Computed values

crystal; case; theory; remark; result
8-formula-unit perovskite BaZrO3 cell containing 2 Ga in place of Zr and 1 vacant O site; most stable configuration found, relaxed to zero stress, Amm2, a_pc ≤ b_pc ≤ c_pc; PBEsol on r2SCAN+rVV10 geometries; "not checked against measurements; its symmetry isn't settled"; "mean Born effective charge of Ga along a 3.93 e; mean Born effective charge of Ga along b 3.93 e; mean Born effective charge of Ga along c 2.26 e; mean Born effective charge of O along a -2.83 e; mean Born effective charge of O along b -2.83 e; mean Born effective charge of O along c -2.76 e"
Si–Cl bond-breaking reaction of Si(SiH3)3–Cl, a cluster model for Si following halogen-based etching, with OH⁻(aq); no additional explicit waters, 1 M etchant, direct pathway without adduct formation; ωB97M-V/C-PCM//B3LYP-D4; "this method missed its lab check; no saddle was found, so a constrained structure stands in for it; with so few waters the separated reactants lie too high, so the etchant seems too reactive"; Gibbs energy of the transition state relative to the separated reactants (Si-O forms and Si-Cl breaks, 25 °C) 16.4 kJ/mol
near-interface hydrogen interstitial in a-HfO2/ML-WSe2; site 0.4 Å deep in the WSe2 monolayer from interface 2, bound to 1 O (charge +1) or to 1 Hf (charge -1); TASK; "one site in one model; one charge is only metastable; its depth differs with its charge; the same calculation in HSE06 missed its lab check"; "transition level above valence band of monolayer WSe2 (+1/0) 3.26 eV; transition level above valence band of monolayer WSe2 (+1/-1) 1.93 eV"
initially clean Ru(0001) with 5.3 O atoms added per nm²; recoil ejection of Ru from the surface, 0 K, 0.76 nm² cell, one trajectory: Ru kicked outward along the normal with 11.19 eV, 9 Ru-Ru and 2 Ru-O bonds to the surface, 1.21 Å below the topmost atom; r2SCAN molecular dynamics; -; "rise of the Ru (at 13.1 fs) 0.58 Å; rise of the Ru (at 24.27 fs) 1.03 Å; rise of the Ru (at 38.78 fs) 1.56 Å; rise of the Ru (at 51.82 fs) 2.01 Å; rise of the Ru (at 69.2 fs) 2.54 Å; rise of the Ru (at 87.2 fs) 3.01 Å"